1. monoclinic Cs₂Hg₂Br₂ICl₃ in Pm: GGA-PBEsol (remark: doubtful: the cell and its end members may not have kept one structure) alloy formation enthalpy from the P21/m parent compounds CsHgBrI₂ and CsHgBrCl₂ 4.999 meV/atom